Computed values

Within DFT-HSE06, oxygen incorporated on the arsenic sublattice paired with an arsenic-on-gallium antisite in cubic GaAs (charge 0, spin 1/2, about C3v symmetry, nucleus: As with 3 Ga at 2.45 to 2.48 Å and 1 As at 2.49 Å, 2.49 Å from the atom with the most spin, mean of 3 alike) (remark: this charge is never the stable one; the cell is far too small for this state) is found to have a quadrupole coupling eQVzz/h of ⁷⁵As of 107 MHz, a field-gradient asymmetry η of 0.05, a net spin on the atom (in its Voronoi cell) of 0.034 electrons, a net s spin on the atom (in its PAW sphere) of 0.005 electrons, a net p spin on the atom (in its PAW sphere) of 0.011 electrons and a net d spin on the atom (in its PAW sphere) of 0.001 electrons.